Simulation summary

According to r2SCAN, GdMg₂ (Fd-3m) has a mean Bader atomic volume of gadolinium of 28.5 Å³ and a mean Bader atomic volume of magnesium of 25.5 Å³.

At the r2SCAN level, K2NaAg3(CN)6 (P-31m) shows a mean Bader atomic volume of potassium of 20.5 Å³, a mean Bader atomic volume of sodium of 8.8 Å³, a mean Bader atomic volume of silver of 25.4 Å³, a mean Bader atomic volume of carbon of 13.7 Å³ and a mean Bader atomic volume of nitrogen of 22.9 Å³.

According to r²SCAN+rVV10, Br₇SSb₃ (Cm) has a mean Bader atomic volume of antimony of 21.7 Å³, a mean Bader atomic volume of sulfur of 30.1 Å³ and a mean Bader atomic volume of bromine of 37.4 Å³.

At the r2SCAN level, AsCSb₂Zr₄ (P-3m1) shows a mean Bader atomic volume of zirconium of 14.6 Å³, a mean Bader atomic volume of carbon of 17.5 Å³, a mean Bader atomic volume of antimony of 30.5 Å³ and a mean Bader atomic volume of arsenic of 24.7 Å³.

At the r2SCAN level, CaCuScTe2S (Cmcm) shows a mean Bader atomic volume of calcium of 14.6 Å³, a mean Bader atomic volume of copper of 14.0 Å³, a mean Bader atomic volume of scandium of 11.2 Å³, a mean Bader atomic volume of tellurium of 38.1 Å³ and a mean Bader atomic volume of sulfur of 25.9 Å³.

According to r2SCAN, CaSnIrO6 (P-31c) has a mean Bader atomic volume of calcium of 12.4 Å³, a mean Bader atomic volume of tin of 10.2 Å³, a mean Bader atomic volume of iridium of 10.6 Å³ and a mean Bader atomic volume of oxygen of 14.4 Å³.

At the r2SCAN level, MgAl2TeS6 (C2/c) shows a mean Bader atomic volume of magnesium of 5.8 Å³, a mean Bader atomic volume of aluminum of 5.3 Å³, a mean Bader atomic volume of tellurium of 21.2 Å³ and a mean Bader atomic volume of sulfur of 29.8 Å³.

At the r²SCAN+rVV10 level, Se₅Sr₂ZnZr (Cmc2₁) shows a mean Bader atomic volume of strontium of 19.0 Å³, a mean Bader atomic volume of zinc of 14.1 Å³, a mean Bader atomic volume of zirconium of 13.7 Å³ and a mean Bader atomic volume of selenium of 32.7 Å³.

At the r2SCAN level, Fe6Ga (R-3m) shows a mean Bader atomic volume of iron of 11.7 Å³ and a mean Bader atomic volume of gallium of 13.0 Å³.

According to r2SCAN, Ag₅BiS₆ (C2/m) has a mean Bader atomic volume of silver of 18.0 Å³, a mean Bader atomic volume of bismuth of 21.2 Å³ and a mean Bader atomic volume of sulfur of 22.1 Å³.

According to r²SCAN+rVV10, C₁₇H₁₅NS (P2₁) has a mean Bader atomic volume of carbon of 10.8 Å³, a mean Bader atomic volume of hydrogen of 6.5 Å³, a mean Bader atomic volume of nitrogen of 15.0 Å³ and a mean Bader atomic volume of sulfur of 26.0 Å³.

At the r2SCAN level, TiRhPtGa (I-4m2) shows a mean Bader atomic volume of titanium of 9.1 Å³, a mean Bader atomic volume of rhodium of 17.0 Å³, a mean Bader atomic volume of platinum of 19.6 Å³ and a mean Bader atomic volume of gallium of 12.1 Å³.

According to r2SCAN, Mo₃RuV₂ (I4₁/amd) has a mean Bader atomic volume of vanadium of 10.6 Å³, a mean Bader atomic volume of molybdenum of 15.9 Å³ and a mean Bader atomic volume of ruthenium of 17.8 Å³.

At the r2SCAN level, Au₄Ca₂Pd₅ (Fmmm) shows a mean Bader atomic volume of calcium of 14.2 Å³, a mean Bader atomic volume of palladium of 20.5 Å³ and a mean Bader atomic volume of gold of 22.3 Å³.

According to r2SCAN, LaRh₂Sn₄ (Pnma) has a mean Bader atomic volume of lanthanum of 21.8 Å³, a mean Bader atomic volume of rhodium of 21.3 Å³ and a mean Bader atomic volume of tin of 22.0 Å³.

At the r2SCAN level, Cu₃PtY₃ (Imm2) shows a mean Bader atomic volume of yttrium of 16.9 Å³, a mean Bader atomic volume of platinum of 26.7 Å³ and a mean Bader atomic volume of copper of 22.7 Å³.